Calculated properties

SevenNet-0 (machine-learned potential) predicts that trigonal Be3ZnS2Te2 in No. 156 has a wavenumber of the lowest-lying optical phonon at the Brillouin zone centre (negative if imaginary) of 37.63 cm-1.

HSE06+D3 gives monoclinic benzene (C6H6) in P21/c (at 1 GPa) a wavenumber of the lowest-lying optical phonon at the Brillouin zone centre (negative if imaginary) of 57.77 cm-1.

PET-MAD-S 1.6 (machine-learned potential) predicts that triclinic Nb3VAu2 in No. 1 has a wavenumber of the lowest-lying optical phonon at the Brillouin zone centre (negative if imaginary) of 45.66 cm-1.

PBEsol gives cubic CrBiO3 in No. 221 (remark: not the ground state) a wavenumber of the lowest-lying optical phonon at the Brillouin zone centre (negative if imaginary) of -187.7 cm-1.

rVV10 gives C20H8S2 in P21/c (at 4.5 GPa) a wavenumber of the lowest-lying optical phonon at the Brillouin zone centre (negative if imaginary) of 22.84 cm-1.

MACE-MPA-0 (machine-learned potential) gives tetragonal Fe4IrCoGe2 in No. 115 a wavenumber of the lowest-lying optical phonon at the Brillouin zone centre (negative if imaginary) of 85.59 cm-1.

SevenNet-l3i5 (machine-learned potential) predicts that rhombohedral SnRhF6 in No. 148 has a wavenumber of the lowest-lying optical phonon at the Brillouin zone centre (negative if imaginary) of 127.9 cm-1.

PET-MAD-S 1.6+D3(BJ) (machine-learned potential) gives monoclinic BaAs2Cl8 in No. 12 a wavenumber of the lowest-lying optical phonon at the Brillouin zone centre (negative if imaginary) of -47.77 cm-1.

SevenNet-0 (machine-learned potential) gives tetragonal Au2CdSnS4 in No. 121 (remark: doubtful: it relaxed to a cell whose proportions differ from the given one's by over 8%) a wavenumber of the lowest-lying optical phonon at the Brillouin zone centre (negative if imaginary) of -45.22 cm-1.

SevenNet-l3i5 (machine-learned potential) predicts that rhombohedral MgHg5S6 in No. 155 has a wavenumber of the lowest-lying optical phonon at the Brillouin zone centre (negative if imaginary) of -87.46 cm-1.

PET-OMat-S+D3(BJ) (machine-learned potential) predicts that orthorhombic RbAlS2 in No. 40 has a wavenumber of the lowest-lying optical phonon at the Brillouin zone centre (negative if imaginary) of 30.14 cm-1.

LDA gives trigonal Hf2SnV2Se10 in No. 164 a wavenumber of the lowest-lying optical phonon at the Brillouin zone centre (negative if imaginary) of 14.51 cm-1.

PET-OMAD-S+D3(BJ) (machine-learned potential) predicts that tetragonal CS2 in No. 136 (under 6 GPa pressure) has a wavenumber of the lowest-lying optical phonon at the Brillouin zone centre (negative if imaginary) of 109.8 cm-1.

r²SCAN predicts that UNi5 in F-43m (+4.5% biaxial strain in the (111) plane, other dimensions held) has a wavenumber of the lowest-lying optical phonon at the Brillouin zone centre (negative if imaginary) of 78.04 cm-1.

r2SCAN+D3(BJ) predicts that trigonal ordered MoS0.5Se1.5 in No. 156 ((0001) in-plane biaxial strain of -3%) has a wavenumber of the lowest-lying optical phonon at the Brillouin zone centre (negative if imaginary) of 28.45 cm-1.

HSE06 gives rhombohedral ZnSiO3 in No. 161 a wavenumber of the lowest-lying optical phonon at the Brillouin zone centre (negative if imaginary) of 110.4 cm-1.